## TaP (I41md), free-standing 1.71 nm thick (001) film, 12 atomic layers, unlike faces with the top one Ta-terminated
RPBE on rescaled r2SCAN geometries results
remark: functionals differ widely on its moments
largest local magnetic moment on any atom: 0.49 Bohr magnetons
lowest signed atom-resolved magnetic moment (positive along the largest moment): -0.02 Bohr magnetons
net total of the atom-resolved magnetic moments (12-atom cell): 0.49 Bohr magnetons

## Cu (Fm-3m), cleavage through a sheet of W on Cu sites in the (111) plane, 4.52 W per nm² or 1 per 4 primitive cells of the plane, neutral cell, cut between atomic planes 2.06 Å apart
r²SCAN results
maximum local magnetic moment at a rigid opening of 2.2 Å: 1.30 Bohr magnetons
maximum local magnetic moment at large rigid separation: 1.32 Bohr magnetons

## Rh (Fm-3m, No. 225), freestanding 0.76-nm-thick (100)-oriented thin film, 4 atomic layers, with 6.9 H atoms/nm² adsorbed in an ordered layer on the top face
PBEsol on rescaled r2SCAN geometries results
remark: functionals differ widely on its moments
largest local magnetic moment on any atom: 0.00 Bohr magnetons

## Co (P6_3/mmc, No. 194), isolated [2-1-10] wire in vacuum, 1.27 nm in diameter,, 30 atoms per repeat
RPBE on rescaled PBEsol geometries results
largest local magnetic moment on any atom: 1.84 Bohr magnetons
lowest signed atom-resolved magnetic moment (positive along the largest moment): 1.62 Bohr magnetons
net total of the atom-resolved magnetic moments (30-atom cell): 51.90 Bohr magnetons

## Al-Ti compound Al3Ti (I4/mmm, No. 139), freestanding 0.23-nm-thick (112)-oriented thin film, D022 structure, 1 atomic layer
RPBE on rescaled r2SCAN geometries results
largest local magnetic moment on any atom: 1.38 Bohr magnetons
lowest signed atom-resolved magnetic moment (positive along the largest moment): 0.01 Bohr magnetons
net total of the atom-resolved magnetic moments (4-atom cell): 1.43 Bohr magnetons

## Ru-Al compound RuAl (Pm-3m, No. 221), freestanding 1.05-nm-thick (110)-oriented thin film, 5 atomic layers, with 7.9 O atoms/nm² adsorbed in an ordered layer on the top face
PBEsol on rescaled r2SCAN geometries results
remark: functionals differ widely on its moments
largest local magnetic moment on any atom: 0.00 Bohr magnetons

## CoSi (cobalt silicide) (P2_13, No. 198), freestanding 0.44-nm-thick (100)-oriented thin film, 8 atomic layers, both faces Co/Si-terminated and cut 0.87 Å above the next Co/Si layer
r²SCAN results
remark: the relaxation wasn't fully converged; magnetic here, unlike the bulk, perhaps spuriously; functionals differ widely on its moments
largest local magnetic moment on any atom: 0.90 Bohr magnetons
lowest signed atom-resolved magnetic moment (positive along the largest moment): -0.05 Bohr magnetons
net total of the atom-resolved magnetic moments (8-atom cell): 1.62 Bohr magnetons

## TaN (P-6m2), free-standing 1.01 nm thick (0001) film, 7 atomic layers, both faces Ta-terminated
RPBE on rescaled r2SCAN geometries results
remark: functionals differ widely on its moments
largest local magnetic moment on any atom: 0.00 Bohr magnetons

## WC (tungsten carbide) (P-6m2, No. 187), freestanding 0.51-nm-thick (10-10)-oriented thin film, 4 atomic layers, unlike faces with the top one C-terminated
r²SCAN results
remark: magnetic here, unlike the bulk, perhaps spuriously; functionals differ widely on its moments
largest local magnetic moment on any atom: 0.21 Bohr magnetons
lowest signed atom-resolved magnetic moment (positive along the largest moment): -0.06 Bohr magnetons
net total of the atom-resolved magnetic moments (4-atom cell): 0.17 Bohr magnetons

## W (Im-3m, No. 229), isolated [100] wire in vacuum, 0.44 nm in diameter,, 3 atoms per repeat
PBEsol on rescaled r2SCAN geometries results
largest local magnetic moment on any atom: 0.14 Bohr magnetons
lowest signed atom-resolved magnetic moment (positive along the largest moment): -0.02 Bohr magnetons
net total of the atom-resolved magnetic moments (3-atom cell): 0.26 Bohr magnetons

## Os (P6_3/mmc, No. 194), isolated [2-1-10] wire in vacuum, 1.23 nm in diameter,, 23 atoms per repeat
RPBE on rescaled r2SCAN geometries results
remark: functionals differ widely on its moments; its moments gain little, and may vanish with more k-points
largest local magnetic moment on any atom: 0.00 Bohr magnetons

## Si (Fd-3m, No. 227), cleavage along a (111) plane decorated with H interstitials, 7.8 H per nm² or 1 per primitive cell of the plane, neutral cell, cut between atomic planes 2.36 Å apart
r²SCAN results
remark: the guests' form in the crystal is probably only metastable
maximum local magnetic moment at a rigid opening of 0.65 Å: 0.21 Bohr magnetons
maximum local magnetic moment at a rigid opening of 0.9 Å: 0.24 Bohr magnetons
maximum local magnetic moment at a rigid opening of 1.4 Å: 0.26 Bohr magnetons
maximum local magnetic moment at a rigid opening of 2.2 Å: 0.26 Bohr magnetons
maximum local magnetic moment at large rigid separation: 0.26 Bohr magnetons